Formula & Space group & experiment & Functional & Result \\
\hline
TiPdSi & Pnma & - & GGA-PBEsol & shear modulus (Hill average) 95.23 GPa; Young's modulus (Hill average) 243.3 GPa; Poisson's ratio (Hill average) 0.278; longitudinal speed of sound in a polycrystal 6.655 km/s; transverse speed of sound in a polycrystal 3.692 km/s; elastic Debye temperature 502.7 K \\
RePd$_{8}$ & I4/mmm & - & MACE-MPA-0 (machine-learned potential) & shear modulus (Hill average) 72.66 GPa; Young's modulus (Hill average) 192.7 GPa; elastic constant C11 309.8 GPa; elastic constant C12 90.27 GPa; elastic constant C13 154.9 GPa; elastic constant C33 242.4 GPa \\
Ru7Pt & P-6m2 & - & PET-OMAD-S (machine-learned potential) & shear modulus (Hill average) 165.0 GPa; Young's modulus (Hill average) 421.1 GPa; elastic constant C11 557.0 GPa; elastic constant C12 185.2 GPa; elastic constant C13 188.8 GPa; elastic constant C33 577.3 GPa \\
CaMoSe4 & I41/a, #88 & - & PET-OMAD-S (machine-learned potential) & shear modulus (Hill average) 11.14 GPa; Young's modulus (Hill average) 30.42 GPa; elastic constant C11 58.94 GPa; elastic constant C12 30.73 GPa; elastic constant C13 29.36 GPa; elastic constant C33 44.85 GPa \\
FeRh$_{3}$AlGa & I4/mmm & - & PET-OMat-S (machine-learned potential) & shear modulus (Hill average) 79.72 GPa; Young's modulus (Hill average) 209.0 GPa; highest zone-centre vibration of the computed cell 313.1 cm⁻¹; energy of mixing from FeRh3Al2 and FeRh3Ga2 in the P4/mmm structure 1.101 meV/atom; Poisson's ratio (Hill average) 0.311; longitudinal speed of sound in a polycrystal 5.577 km/s \\
InAs & P4$_{2}$/mnm & InAs (F-43m): shear modulus 28 GPa, Young's modulus 74 GPa & GGA-PBEsol & shear modulus (Hill average) 18.53 GPa; Young's modulus (Hill average) 49.57 GPa; elastic constant C11 67.17 GPa; elastic constant C12 41.68 GPa; elastic constant C13 36.61 GPa; elastic constant C33 96.60 GPa \\
BeAgVO$_{4}$ & I$\bar{4}$ & - & GGA-PBEsol & shear modulus (Hill average) 29.22 GPa; Young's modulus (Hill average) 78.03 GPa; elastic constant C11 126.1 GPa; elastic constant C12 59.87 GPa; elastic constant C13 60.02 GPa \\
V6RuMo & P4/mmm & - & PET-OMAD-S (machine-learned potential) & shear modulus (Hill average) 54.09 GPa; Young's modulus (Hill average) 149.2 GPa; elastic constant C11 275.3 GPa; elastic constant C12 199.9 GPa; elastic constant C13 144.8 GPa; elastic constant C33 328.5 GPa \\
In$_{5}$P$_{2}$As$_{3}$ & I$\bar{4}$m2 & - & MACE-MPA-0 (machine-learned potential) & shear modulus (Hill average) 23.81 GPa; Young's modulus (Hill average) 62.95 GPa; elastic constant C11 97.19 GPa; elastic constant C12 30.33 GPa; elastic constant C13 49.33 GPa; elastic constant C33 78.25 GPa \\
K2NaYI6 & R3, #146 & - & PET-MAD-S 1.6 (machine-learned potential) & shear modulus (Hill average) 4.52 GPa; Young's modulus (Hill average) 12.16 GPa; elastic constant C11 21.17 GPa; elastic constant C12 13.33 GPa; elastic constant C13 9.31 GPa; elastic constant C33 15.40 GPa \\
IrRhPt$_{10}$ & I4/mmm & - & MACE-MPA-0 (machine-learned potential) & shear modulus (Hill average) 66.15 GPa; Young's modulus (Hill average) 182.9 GPa; highest zone-centre vibration of the computed cell 188.0 cm⁻¹; energy of mixing from RhPt5 and IrPt5 in the P4/mmm structure -1.946 meV/atom; Poisson's ratio (Hill average) 0.382; longitudinal speed of sound in a polycrystal 4.154 km/s \\
FrKTiCl6 & F-43m & - & PET-MAD-S 1.6 (machine-learned potential) & shear modulus (Hill average) 7.28 GPa; Young's modulus (Hill average) 19.07 GPa; elastic constant C11 23.08 GPa; elastic constant C12 13.56 GPa; elastic constant C44 9.68 GPa; Poisson's ratio (Hill average) 0.310 \\